1. Al-doped rutile TiO2 with 2 Al replacing Ti and 1 O vacancy per 8 formula units, lowest arrangement found, (001) film at +1% biaxial strain, space group Cm, the ideal rutile cell's axes a ≤ b, single domain at 0 K and fixed strain: DFT (LDA) (remark: the same calculation in r2SCAN+rVV10 missed its lab check; r2SCAN+rVV10 missed a lab check of how strain shifts anatase's soft mode; undoped rutile TiO2 comes out much too soft) polarisation response to a 1 MV/cm field normal to the film, in the more polarisable sense 6.26 μC cm⁻², out-of-plane W_st at 1 MV/cm (softer field polarity) 3.13 J/cm³
2. SiH2OC(CH3)(CHC(CH3)(O)) adsorbed on Si-terminated MnP-type RhSi(011) (axes b < a < c): rev-vdW-DF2 minimum adsorbate–surface O–Si distance 1.70 Å, minimum adsorbate–surface C–Si distance 1.96 Å, minimum adsorbate–surface Si–Rh distance 2.35 Å, minimum adsorbate–surface H–Rh distance 1.78 Å, max. C-C bond length (adsorbate) 1.52 Å, r_max(C–O), adsorbate-internal bonds 1.44 Å
3. electron-induced heterolytic cleavage WH4 → WH3⁺ + H⁻ with isomerization of the cation in the gas phase: CCSD(T)//ωB97X-D3(BJ) (remark: not checked against measurements; a ground state's spin is unsure) thermodynamic threshold (T = 0 K) 10.68 eV
4. orthorhombic Hf0.5Zr0.5O2 MIM structure (W(001) electrodes, O excess of 6.0 atoms/nm²), O atom (bonded to 2 Hf at 2.06 to 2.18 Å and 1 W at 2.09 Å; 2.0 Å from the defect's centre; 2.1 Å into the orthorhombic Hf0.5Zr0.5O2 from the electrode's outer plane that the polarization points away from) at an O vacancy (3.9 Å into the orthorhombic Hf0.5Zr0.5O2 from the electrode's outer plane that the polarization points away from) in a stack: LAK ΔSCF on r2SCAN geometries (remark: atoms' shifts narrowly missed their lab check; one small model of the interface; the stack has a lower, rebuilt form; includes a wider rearrangement of the stack; the shift's zero is unsure by a few tenths of an eV) core-level O 1s binding-energy shift (relative to the mean line 3 to 5.5 Å from the metal in the orthorhombic Hf0.5Zr0.5O2 without the defect) -0.66 eV